* pristine (10-10) surface of wurtzite ZnO, ordered monolayer of the carboxylic acid C9H18O2 (R-COOH → RCOO* + H*, R = octyl, H* on a surface anion), 3.98 × 10¹⁴ molecules/cm², 2 per cell: optB88-vdW on rev-vdW-DF2 geometries (remark: not checked against measurements) monolayer formation energy per molecule from the uncoated substrate and the vapor (negative values favorable) -3.01 eV
* pristine (-111) facet of monoclinic-phase ZrO$_{2}$, ordered monolayer of the alcohol C8H18O (R-OH → RO* + H*, R = octyl, H* on a surface anion), 2.25 × 10¹⁴ molecules/cm², 1 per cell: optB88-vdW on rev-vdW-DF2 geometries (remark: not checked against measurements) monolayer formation energy per molecule from the uncoated substrate and the vapor (negative values favorable) -2.33 eV